Calculated properties

La6ZnAl5 (space group Cmmm) by r2SCAN -> n(Al 3p) per atom summed over filled states 1.9, occupied Al 3p band center relative to the Fermi level -1.34 eV
MgZr3C (space group Cmcm) by r2SCAN -> n(Zr 4d) per atom summed over filled states 3.1, occupied Zr 4d band center relative to the Fermi level -1.63 eV, n(C 2p) per atom summed over filled states 3.3, occupied C 2p band center relative to the Fermi level -3.11 eV
CrP4O11 (space group P-1) by r2SCAN+U -> n(Cr 3d) per atom summed over filled states 4.3, centroid of the occupied Cr 3d PDOS (E_VBM = 0) -1.64 eV, n(P 3p) per atom summed over filled states 0.8, centroid of the occupied P 3p PDOS (E_VBM = 0) -7.75 eV, n(O 2p) per atom summed over filled states 4.5, centroid of the occupied O 2p PDOS (E_VBM = 0) -6.32 eV
TiH2Se2 (space group C2/m) by r2SCAN+rVV10 -> n(Ti 3d) per atom summed over filled states 2.7, occupied Ti 3d band center relative to the Fermi level -3.06 eV, n(H 1s) per atom summed over filled states 1.0, occupied H 1s band center relative to the Fermi level -5.54 eV, n(Se 4p) per atom summed over filled states 4.5, occupied Se 4p band center relative to the Fermi level -2.97 eV